We ran r2SCAN+rVV10 on an antiparallel bilayer of H-WTe2 on H-MoTe2 with its upper layer shifted 7/12 of the cell's long diagonal from AbA AcA stacking (sites lettered from the bottom, anions in capitals, strained to a common lattice, AbA BaB is at 1/3) (remark: not checked against measurements) and found that its energy relative to AbA BaB stacking is 40.80 meV per unit cell, its interlayer spacing between the facing atomic planes is 3.759 Å and its electrostatic potential step (vacuum above minus below) is 33.0 mV.

We ran LDA on a bilayer of WSSe (S-W-Se from the bottom) on MoSSe (Se-Mo-S from the bottom) in AbA AcA stacking (sites lettered from the bottom, anions in capitals, strained to a common lattice) (remark: not checked against measurements) and found that its energy relative to AbA BaB stacking is 68.10 meV per unit cell, its interlayer spacing between the facing atomic planes is 3.595 Å and its electrostatic potential step (vacuum above minus below) is -1.9 mV.